r2SCAN run on (10-10)-oriented HgPo surface (P3121, no. 152), film 5.3 angstroms in thickness finished: E_vac − E_CBM = 3.9 eV
optB88-vdW run on (1 1 0)-oriented Na5H4F surface (C2/m, no. 12), film 9.5 angstroms in thickness finished: ionisation energy = 4.1 eV
PBEsol run on (3 1 1)-oriented L12 NbIr3 surface, film 4.7 angstroms in thickness finished: density of states within about 0.2 eV of the Fermi energy = 0.887 states/eV per atom
MS-PBEl run on MgVO2 (C2/m, no. 12) finished: maximum local spin moment = 2.479 Bohr magnetons
r2SCAN run on NaPS3 (P21/m) finished: calculated width of the largest electronic gap close to EF = 2.386 eV, calculated HOMO-LUMO gap = 2.386 eV
PBEsol run on CaCo2SiGe (I4mm, no. 107), As-for-Si substitution (AsSi), 1/5 substitution finished: density of states within about 0.4 eV of the Fermi energy = 0.547 states/eV per atom
PBEsol run on Pd3AuZn (C2/c, no. 15) finished: calculated VBM–CBM gap = 0.0 eV
PBEsol run on FePtCu (Imm2), neutral Cu vacancy, 27-atom cell, from the pure elements finished: E_form = 1.4 eV
PBE0-1/3 run on PdSe6Cl2 (P21/c, no. 14), neutral Cl on the Pd site (ClPd), 36-atom supercell finished: calculated HOMO-LUMO gap = 1.562 eV, cell spin magnetic moment = 1 Bohr magnetons, maximum local spin moment = 0.261 Bohr magnetons
r2SCAN run on Ni7Zn3 (C2/m), (100) surface, 12.4 Å film (remark: doubtful) finished: WF = 4.5 eV
r2SCAN run on montroydite (HgO), Ge-for-Hg substitution (GeHg), 1/16 substitution finished: calculated width of the largest electronic gap close to EF = 0.837 eV, calculated HOMO-LUMO gap = 0.837 eV [experimental value: undoped HgO (Pnma): band gap = 2.21 eV (300 K)]
WC run on Fe2Co (P-6m2, no. 187) finished: density of states within about 0.4 eV of the Fermi energy = 1.592 states/eV per atom
PBEsol+DMFT run on Mn3N, slab cut parallel to the (11-20) plane, t ≈ 8 Å, outermost Mn atoms replaced with Ni finished: largest persistent d-electron local moment in the paramagnet = 1.181 Bohr magnetons, maximum instantaneous local moment of a d shell = 2.422 Bohr magnetons, effective mass enhancement = 1.802
PBEsol run on LiH3N3C3O3Cl (R3m, no. 160), Se-for-Cl substitution (SeCl), 1/4 substitution finished: calculated width of the largest electronic gap close to EF = 2.983 eV, calculated HOMO-LUMO gap = 0.218 eV
r2SCAN run on Hf5Te4 (I4/m, no. 87), In-for-Hf substitution (InHf) (13-fold site), 1/15 substitution finished: substitution energy = 1.8 eV
r2SCAN+rVV10 run on (1 1 0)-oriented Sc5IrNi4 surface (P4/mmm, no. 123), film 8.8 angstroms in thickness finished: density of states within about 0.2 eV of the Fermi energy = 0.521 states/eV per atom